DFT results

crystal & symmetry & system & method & mean density of states in a window of roughly ±0.4 eV centred on E_F [states/eV per atom] \\
\hline
Hf5Sn3 & P63/mcm & neutral Sn interstitial, 32-atom cell & HSE & 0.369 \\